Calculated properties

a-InGaZnO4 (low density, 5.53 g/cc), O atom (neighbours Zn at 1.88 Å (which has 2 O), Zn at 1.89 Å (4 O), In at 2.14 Å (5 O); 3.3 Å from the defect) at an O vacancy (charge 0; the missing O was bonded to 2 In, 1 Ga and 1 Zn; nearest metals Zn at 1.5 Å, Ga at 1.6 Å, In at 2.3 Å, In at 2.6 Å and Zn at 3.8 Å) by LAK ΔSCF on r²SCAN geometries (remark: not checked against measurements; a learned potential made the glass) → core-electron binding energy shift ΔCEBE of O 1s from the O mean in the defect-free film -0.42 eV